Calculated properties

[r2SCAN+rVV10] SrCa2Cd2S5 (R3m): density = 4.09 g cm⁻³, E_compound − E_competing phases = 46 meV atom⁻¹, cohesive energy = 4.19 eV atom⁻¹
[r2SCAN] Sc37Si30S7 (Amm2): density = 3.24 g cm⁻³, E_compound − E_competing phases = 45 meV atom⁻¹, cohesive energy = 5.25 eV atom⁻¹, density of states at the Fermi level = 0.50 per eV per atom